GGA-PBEsol run on α-In2Se3-type In2S3 monolayer, in a form with sixfold metals and the middle anion centred (AbCaB), on the polar form's lattice (remark: not checked against measurements) finished: energy relative to the polar form = 15.71 meV per 5-atom cell
LDA run on α-In2Se3 monolayer, at -1% biaxial strain, in a form with sixfold metals and the middle anion centred (AbCaB), on the polar form's lattice (remark: not checked against measurements) finished: energy relative to the polar form = 8.08 meV per 5-atom cell
r²SCAN run on α-In2Se3-type Ga2Se3 monolayer, at +4% biaxial strain, in a form that is polar, but stacked as AbBaC, on the polar form's lattice (remark: not checked against measurements) finished: energy relative to the polar form = 2.55 meV per 5-atom cell
GGA-PBEsol run on α-In2Se3-type Ga2S3 monolayer, in a form with sixfold metals and the middle anion moved along a lattice vector, on its own relaxed lattice (remark: not checked against measurements) finished: energy relative to the polar form = 126.02 meV per 5-atom cell